PET-OMat-S (machine-learned potential) run on GeO2 [Ima2], +2% uniaxial strain along [100], other dimensions held finished: energy relative to the unstrained cell = 2.484 meV/atom, uniaxial stress, positive in tension = 2.048 GPa
rVV10 run on trigonal Se [P3121], under uniaxial strain of +2% in the [0001] direction finished: energy relative to the unstrained cell = 1.958 meV/atom, uniaxial stress, positive in tension = 1.195 GPa